First-principles data

* La2Pt3Sn (P63/mmc, no. 194): r2SCAN meta-GGA reflectance trough wavelength 550 nm, R_min at the reflectivity dip 45 %
* CaLaRu2Si2 (P4mm, no. 99): r2SCAN meta-GGA reflectance trough wavelength 400 nm, R_min at the reflectivity dip 35 %